Simulation summary

## a-InGaZnO4 model prepared by cooling at 270 K/ps, In atom (bonded to 5 O; 3.42 Å from the defect) at an O vacancy holding two H (charge +2; as one H on metal and a hydroxyl; the missing O was bonded to 1 In, 1 Ga and 2 Zn; nearest metals Ga at 1.8 Å, In at 2.1 Å, Zn at 2.4 Å, Zn at 2.5 Å and In at 3.5 Å)
LAK on r2SCAN geometries results
remark: such values missed their lab check, which had only other elements; a learned potential made the glass
¹¹⁵In nuclear quadrupole coupling constant (C_Q): -97 MHz